DFT results

At the transition-state theory on r2SCAN+rVV10 level, Ir adatom at a close-packed Cu(100) step (remark: this method missed its lab check on barriers; the adatom is metastable, as it's lower once it enters or rearranges the surface) shows a jump rate per path parallel to the step at its foot, 25 °C of 170 s⁻¹, a jump rate per path parallel to the step at its foot, 100 °C of 19000 s⁻¹, a jump rate per path parallel to the step at its foot, 250 °C of 4.3e+06 s⁻¹ and a jump rate per path parallel to the step at its foot, 400 °C of 8.5e+07 s⁻¹.

According to transition-state theory on RPBE with PBEsol's prefactor, an isolated Ru adatom at the B-type step of Ru(0001), triangular microfacet, with every third step-edge site occupied by Co (remark: the same calculation in r2SCAN+rVV10 missed its lab check on barriers; functionals disagree on its spin; the added element's arrangement is assumed) has a jump rate per path parallel to the step at its foot, 25 °C of 770 s⁻¹, a jump rate per path parallel to the step at its foot, 100 °C of 55000 s⁻¹, a jump rate per path parallel to the step at its foot, 250 °C of 7.2e+06 s⁻¹ and a jump rate per path parallel to the step at its foot, 400 °C of 1.1e+08 s⁻¹.